[r²SCAN] tetragonal ZrIn3 intermetallic (I4/mmm), neutral vacant In site, Wyckoff position 4c at (0, 0.5, 0), In-rich limit: formation energy before geometry optimization = 1.20 eV, total moment difference (final − initial) = 0.0 μ_B
[r²SCAN] tetragonal BaRh2Ge2 (barium rhodium germanide) (I4/mmm), neutral vacant Ba site, at the Ba-rich extreme: formation energy before geometry optimization = 3.40 eV, total moment difference (final − initial) = 0.0 μ_B